Compound & Space group & Functional & Modulus of elasticity in shear [GPa] & Modulus of elasticity [GPa] & Poisson's ratio σ & Density [g/cc] & Bulk modulus [GPa] & Universal anisotropy index (5G_V/G_R + K_V/K_R − 6) \\
\hline
Ag4TeSe & Amm2 & DFT-r2SCAN & 11.5 & 32.3 & 0.40 & 7.75 & 51.3 & 1.9 \\
tetragonal Ga4InAu3Ba2 & P-4m2, #115 & DFT-r2SCAN & 27.0 & 71.1 & 0.32 & 8.95 & 64.9 & 0.61 \\